Calculations on a surface Zr atom (bonded to 6 O, and to F of the adsorbate; 1.2 Å below the adsorbate-free surface's top heavy atom) beside intact adsorbed SF6 on clean (-111)-oriented monoclinic ZrO<sub>2</sub> surface (θ = 0.75 nm⁻²) with PBEsol ΔSCF on r2SCAN+rVV10 geometries (remark: its lab check passed, but had no case like this; less sure for a transition metal in a compound) yield a Zr 3d5/2 binding energy shift relative to the substrate peak of 0.17 eV.